DFT results

## Mn diffusion along the Σ9 (114)[1-10] symmetric tilt grain boundary in fcc Cu
r2SCAN meta-GGA results
remark: this method missed its lab check
E(substitutional Mn) − E(most stable Mn state there): 0.00 eV
ΔE(Mn_Cu–V_Cu) vs. the lowest-energy Mn configuration there: 0.86 eV
relative energy of the Mn interstitial or interstitialcy, referenced to the most stable Mn state there: 1.76 eV

## Mn diffusion along the coincidence interface of Ru(0001) with Ti-terminated TiN(111), matched at 16:13 surface cells, rotated by 13.9°, TiN strained by 0.3% and 0.3%
r2SCAN meta-GGA results
remark: this method missed its lab check; an idealized interface
E(substitutional Mn) − E(most stable Mn state there): 0.00 eV
ΔE(Mn_Ru–V_Ru) vs. the lowest-energy Mn configuration there: 1.54 eV
relative energy of the Mn interstitial or interstitialcy, referenced to the most stable Mn state there: 3.87 eV